DFT results

TbMn4Sb12 [Im-3, no. 204] | GGA-PBE | ΔEf: -0.1 eV/atom
SrHgPBr [Pmm2, no. 25], +2% uniaxial strain along [010] | MACE-MPA-0+D3(BJ) (machine-learned potential) | strain energy Es: 3.130 meV per atom | uniaxial stress σ (positive in tension): 1.616 GPa